DFT results

Crystal  Space group  Method  Remark  Formation enthalpy [eV per atom]
monoclinic Ni3Pb4  C2/m  MACE-MPA-0 (machine-learned potential)  -  0.1
monoclinic Zr2Hf2Ge3  C2/m  r2SCAN  -  -0.5
tetragonal VSiSe  P4/nmm  rev-vdW-DF2  -  -0.5
tetragonal Ni8Ag  I4/mmm  mBEEF  doubtful: it includes the strain energy of another functional's geometry  0.1